DFT results

[r²SCAN+rVV10] one HF molecule on free-standing monolayer h-BN with a pyrene-shaped 16-atom pore (four fused rings) whose 10 edge atoms are each terminated by one H, the relaxed defect's two sides differ, and one is called the upper, at the transition state for passing through: deformation energy of the sheet = 0.04 eV, net spin moment = 0.00 μB